Task: estimate the DFT-r2SCAN result for substitutional Mo on Rh sites at the RhAl(110)/O-terminated α-quartz SiO2(0001) coincidence interface (ground-state solute site, one solute per 1.25 nm² of interface, lattice-matched at 10:6 surface cells with a 0° twist, SiO2 strained by 0.9% and -1.1%) (remark: an idealized interface, with no sites tried inside the SiO2; the partner has distorted).
Answer: shortest Mo-Rh distance from the solute 2.54 Å, shortest Mo-O distance from the solute 2.59 Å, shortest Mo-Al distance from the solute 2.91 Å, Bader charge of the Mo solute 0.91 e, Hirshfeld magnetic moment of the Mo solute 0.53 μB and Voronoi volume of the Mo solute 15.8 Å³